Simulation summary

Calculations on ZnGeP2 (100) with a TmAu (100) overlayer with r²SCAN+rVV10 (remark: this method failed a lab check: work of separation) yield a work of separation (WoS) of 2.81 J/m². With r²SCAN+rVV10, we obtain for MgO2H2 (0001) with a Nb (111) overlayer (remark: this method failed a lab check: work of separation) a work of separation (WoS) of 0.693 J/m². Calculations on Cu on CdZnTe2(001) with r²SCAN yield an areal energy density of the interface of 1.10 J/m². Calculations on rhombohedral Al2O3 (01-12) covered by CdAs2 (100), coincidence cell 2 with r²SCAN+rVV10 with HSE06 band edges yield a valence band offset of CdAs2 with respect to Al2O3 of 3.94 eV and a conduction band offset of CdAs2 with respect to Al2O3 of -3.34 eV. Calculations on CaIn2P2 (10-10) covered by Ge (110), coincidence cell 2 with r²SCAN+rVV10 with HSE06 band edges yield a valence band offset of Ge with respect to CaIn2P2 of -0.0732 eV and a conduction band offset of Ge with respect to CaIn2P2 of -0.544 eV. With r²SCAN+rVV10, we obtain for Cu (100) with a Ti5Si3 (0001) overlayer, coincidence cell 4 a work of separation (WoS) of 3.45 J/m², a d_min (film–substrate) of 2.29 Å and a work function difference (Ti5Si3 minus Cu) of -1.71 eV. Calculations on Ag2SeO4 (001) with a B6As (0001) overlayer with r²SCAN+rVV10 yield a work of separation (WoS) of 4.07 J/m², a d_min (film–substrate) of 1.36 Å and an interface dipole potential of -0.186 eV. With a dielectric-dependent hybrid+SOC, we obtain for β-AlIn0.5Ga0.5O3/β-Al0.25Ga1.75O3 on β-In0.25Ga1.75O3(010) (remark: this method failed a lab check: barrier for holes) a valence band offset of β-AlIn0.5Ga0.5O3 with respect to β-Al0.25Ga1.75O3 of -0.123 eV. With r²SCAN+rVV10, we obtain for Cmcm ZrSi2(010) on F-43m BAs(110) a d_min (film–substrate) of 2.30 Å and an interface dipole potential of -1.79 eV. With r²SCAN+rVV10, we obtain for P-3m1 CaMg2As2(0001) on Fm-3m Cs2ZrCl6(111) a work of separation (WoS) of 0.328 J/m², a d_min (film–substrate) of 2.83 Å and an interface dipole potential of 0.458 eV. With r²SCAN+rVV10, we obtain for TiAlN2 (001) [rock salt (100)] with a Ni3Sn4 (001) overlayer a work of separation (WoS) of 2.23 J/m², a d_min (film–substrate) of 1.98 Å and a work function difference (Ni3Sn4 minus TiAlN2) of 2.74 eV. With r²SCAN+rVV10, we obtain for monoclinic HfZrO4 (001) [ferroelectric hafnia (100)] with a Ta6S (10-1) overlayer a d_min (film–substrate) of 2.06 Å and an interface dipole potential of -0.478 eV. Calculations on Si3Ge (110) [diamond structure (100)] covered by ZnSe (110), coincidence cell 2 with r²SCAN+rVV10 with HSE06 band edges yield a valence band offset of ZnSe with respect to Si3Ge of -0.859 eV and a conduction band offset of ZnSe with respect to Si3Ge of 0.658 eV. With r²SCAN+rVV10, we obtain for CaSe (100) with a ZnSb (010) overlayer a work of separation (WoS) of 0.419 J/m², a d_min (film–substrate) of 2.52 Å and an interface dipole potential of 1.36 eV. Calculations on CoSi2 on Si(110) with r²SCAN yield an areal energy density of the interface of 1.08 J/m². With r²SCAN+rVV10, we obtain for P4/nmm LaOBr(001) on Ia-3 Dy2O3(110) a work of separation (WoS) of 0.321 J/m², a d_min (film–substrate) of 3.04 Å and an interface dipole potential of -0.0108 eV. Calculations on SnO2 (100) covered by PtS (110) with r²SCAN+rVV10 with HSE06 band edges yield a valence band offset of PtS with respect to SnO2 of 2.39 eV and a conduction band offset of PtS with respect to SnO2 of 1.10 eV. Calculations on the interface of Ge with SiSn (9.375% Sn), pseudomorphic on Si0.75Ge0.25(001) with HSE06+SOC yield a conduction band offset of Si0.90625Sn0.09375 with respect to Ge of -0.427 eV, a valence band offset of Ge with respect to Si0.90625Sn0.09375 of 0.661 eV, a computed bandgap of Ge of 0.583 eV and a computed bandgap of Si0.90625Sn0.09375 of 0.818 eV. Calculations on ZnO (11-20) with a LiNbO2 (0001) overlayer with r²SCAN+rVV10 yield a work of separation (WoS) of 1.37 J/m², a d_min (film–substrate) of 1.84 Å and an interface dipole potential of -2.97 eV. With r²SCAN with HSE06 band edges, we obtain for Zr5Si3 on InAlAs2(001) (remark: this method failed a lab check: a barrier's change between two contacts on one III–V crystal; this method failed a lab check: a barrier's change between two nitrides or other such compounds on Si or Ge) a φBn of 0.487 eV and a φBp of 0.873 eV. With r²SCAN+rVV10, we obtain for monolayer WSe2 on PdBi2 an energy per unit area to separate the interface into unrelaxed slabs of 0.344 J/m², an interfacial separation d_int of 3.57 Å, a work function Φ of the contact of 3.82 eV and a change in vacuum level upon adsorption of the 2D material of 0.231 eV. Calculations on the (11-1) surface of Hf3SnO8 in P1 with r²SCAN yield a surface energy of 1.4 J/m². With r²SCAN+rVV10 with HSE06 band edges, we obtain for an Ir (001) coating on SrHfO3 (001) a φBn of 2.68 eV. Calculations on LaScO3 (100) with a SnO2 (100) overlayer with r²SCAN+rVV10 yield a work of separation (WoS) of 2.35 J/m², a d_min (film–substrate) of 2.01 Å and an interface dipole potential of 1.52 eV.